[r2SCAN meta-GGA] BaSbAsO6 [P312, trigonal]: B/G = 2.18, longitudinal sound velocity = 5.66 km s⁻¹, vt = 3.02 km s⁻¹, mean sound speed = 3.37 km s⁻¹, Debye temperature TD = 410 K, κph,min = 1.1 W m-1 K-1
[r2SCAN meta-GGA] Ce3CuGeS7 [P63, hexagonal]: nearest-neighbour bond length d(Ge–S) = 2.19 Å, nearest-neighbour bond length d(Cu–S) = 2.24 Å, nearest-neighbour bond length d(Ce–S) = 2.85 Å
[r2SCAN+rVV10] In2SnBr2Cl2 [C2/m, monoclinic]: CB effective mass mn* within the layers = 0.54 m₀, DOS effective mass md* of the conduction band = 1.1 m₀, effective density of states in the conduction band at 300 K = 2.7e+19 per cm³, energy difference between the first and second conduction bands = 1.36 eV, hole effective mass = 0.82 m₀, in-plane hole mass = 0.80 m₀
[r2SCAN meta-GGA] Ni8ZnSn2 [Immm, orthorhombic]: ρλ along the worst axis = 12.1 ×10⁻¹⁶ Ω m², degree of transport spin polarisation = 48 %
[r2SCAN+rVV10] Tl3GdI6 [C2, monoclinic]: enthalpy of formation = -1.04 eV per atom
[r2SCAN shifted to the HSE06 gap with spin–orbit coupling] Na2SrPbCl6 [R3, rhombohedral]: index of refraction at 589 nm for light polarized perpendicular to the c-axis = 1.81, c-axis refractive index at 589 nm = 1.79
[r2SCAN+U] Rb5Ce2F12 [C2/m, monoclinic]: electron occupation of the 2p subshell per fluorine atom = 5.6, DOS-weighted average of E − EF over occupied F 2p states = -4.16 eV
[HSE06 hybrid DFT] KH3As4O12 [P1, triclinic]: calculated band-gap energy = 5.17 eV
[r2SCAN meta-GGA] Y8AsP3Se4 [R-3m, rhombohedral]: electron occupation of the 4d subshell per yttrium atom = 2.0, electron occupation of the 4s subshell per arsenic atom = 1.5, DOS-weighted average of E − EF over occupied As 4s states = -11.51 eV, electron occupation of the 4p subshell per arsenic atom = 3.9, DOS-weighted average of E − EF over occupied As 4p states = -3.29 eV, electron occupation of the 3p subshell per phosphorus atom = 4.0
[r2SCAN meta-GGA] RhPd2Au [R-3m, rhombohedral]: average interband ε₂ between 800 and 2500 nm = 52
[r2SCAN with spin–orbit coupling] Ba4Te2SeS [P2/m]: valence-band spin splitting = 0.00 meV, k-linear spin-splitting coefficient of the valence band = 0.00 eV Å, conduction-electron spin splitting = 0.00 meV, k-linear conduction-band spin-splitting coefficient = 0.00 eV Å
[r2SCAN meta-GGA] K2NbO3F [I4mm, tetragonal]: VB1–VB2 splitting = 0.74 eV
[r2SCAN meta-GGA] Pd12Ag3Sb [P4/mmm, tetragonal]: average net Bader charge per Pd atom = -0.10 e, average net Bader charge per Ag atom = 0.16 e, average net Bader charge per Sb atom = 0.72 e
[r2SCAN meta-GGA] Fe2Pd8Ag [C2/m]: plasma energy = 4.26 eV, rms electron group velocity at EF = 4.19 ×10⁵ m/s, ρλ = 16.0 ×10⁻¹⁶ Ω m², lowest plasma frequency ωp = 3.95 eV, largest principal plasma frequency = 4.75 eV, resistivity scaling figure of merit ρλ for the best axis = 14.1 ×10⁻¹⁶ Ω m²
[r2SCAN+rVV10] Rb2LaNpTe4 [P2/m, monoclinic]: enthalpy of formation = -1.59 eV per atom
[r2SCAN+rVV10] CsCaAlTe3 [Cmcm, orthorhombic]: abs(CQ) for Ca = 1.16 MHz, highest pure quadrupole resonance frequency of calcium = 0.245 MHz, principal component of the electric field gradient at the aluminum site = -2.45 ×10²¹ V/m², EFG asymmetry parameter η at the Al site = 0.45, abs(CQ) for Al = 8.67 MHz, highest pure quadrupole resonance frequency of aluminum = 2.51 MHz
[r2SCAN+rVV10] ordered LaSb0.25P0.75 [Pmmm, orthorhombic]: ε″ (interband, 0.5 eV) = 10, ε″ (interband, 0.75 eV) = 12, ε″ (interband, 1 eV) = 9.7, ε″ (interband, 1.25 eV) = 8.9, ε″ (interband, 1.5 eV) = 8.9, ε″ (interband, 2 eV) = 8.0
[r2SCAN meta-GGA] Mg5ZnGa [P4/mmm, tetragonal]: nearest-neighbour bond length d(Mg–Zn) = 2.74 Å, nearest-neighbour bond length d(Mg–Ga) = 3.06 Å, distance between nearest magnesium atoms = 3.06 Å
[r2SCAN meta-GGA] Sc6Cu2Au [Immm, orthorhombic]: enthalpy of formation = -0.32 eV per atom
[r2SCAN meta-GGA] Nb3AlC2 [P63/mmc, hexagonal]: ε″ (interband, 0.5 eV) = 40, ε″ (interband, 0.75 eV) = 32, ε″ (interband, 1 eV) = 30, ε″ (interband, 1.25 eV) = 28, ε″ (interband, 1.5 eV) = 31, ε″ (interband, 2 eV) = 34
[HSE06 hybrid DFT] Na2ZrI6 [R-3, rhombohedral]: calculated minimum vertical gap between the valence and conduction bands = 2.67 eV, calculated electronic band gap Eg with SOC included = 2.32 eV, calculated direct band gap with SOC = 2.35 eV
[r2SCAN+rVV10] C22H20N2O8 [P-1, triclinic]: elastic constant C44 = 11.6 GPa, elastic constant C55 = 10.8 GPa, elastic constant C66 = 12.0 GPa, elastic constant C14 = -4.5 GPa, elastic constant C15 = -1.5 GPa, elastic constant C16 = -5.4 GPa
[r2SCAN+rVV10] HoPSe4 [P-1, triclinic]: nearest-neighbour bond length d(P–Se) = 2.16 Å, nearest-neighbour bond length d(Ho–Se) = 2.82 Å
[HSE06 hybrid DFT] SmAg(C2O4)(SO4)·2H2O [P21/c] (remark: 4f levels left out): calculated band-gap energy = 4.30 eV
[r2SCAN meta-GGA] SrSnTeO6 [P-31c, trigonal]: elastic constant C11 = 229 GPa, elastic constant C12 = 109 GPa, elastic constant C13 = 53.5 GPa, elastic constant C33 = 103 GPa, elastic constant C44 = 42.0 GPa, elastic constant C15 = 15.4 GPa
[r2SCAN with spin–orbit coupling] CsCl-type MnHg: orbital contribution to the Mn magnetic moment with spins oriented along the a axis = -0.024 Bohr magnetons
[r2SCAN+rVV10] PdMo(NH3)4O4 [I41/amd, tetragonal]: bulk modulus B0 = 33 GPa
[r2SCAN meta-GGA] CaLa2Au [Cmcm]: σ_abs/V for a small spherical nanoparticle in water at λ = 400–700 nm = 27 μm²/μm³, σ_abs/V for a small spherical nanoparticle in water at λ = 700–1350 nm = 5.0 μm²/μm³
[r2SCAN meta-GGA] ScRh6SiAs3 [P-6m2, hexagonal]: nearest-neighbour bond length d(Rh–As) = 2.39 Å, nearest-neighbour bond length d(Rh–Si) = 2.46 Å, nearest-neighbour bond length d(Sc–As) = 2.97 Å
[r2SCAN+rVV10 shifted to the HSE06 gap] C14H12Br2S3 [P21212, orthorhombic]: lowest photon energy with direct absorption coefficient α_dir ≥ 1 μm⁻¹ = 4.52 eV, calculated absorption onset energy minus bandgap = 0.01 eV, lowest photon energy with direct absorption coefficient α_dir ≥ 10 μm⁻¹ = 4.77 eV, direct optical absorption coefficient α at λ = 589 nm = 0.00 per μm, ideal solar cell efficiency for a 0.5 μm thick absorber with direct absorption only = 0.0 %
[r2SCAN meta-GGA] VPd8Al2 [C2/m, monoclinic]: ⟨V_Bader⟩(V) = 10.4 Å3, ⟨V_Bader⟩(Pd) = 17.2 Å3, ⟨V_Bader⟩(Al) = 6.0 Å3
[r2SCAN meta-GGA] PtSnSb [P2/m, monoclinic]: calculated band-gap energy = 0.00 eV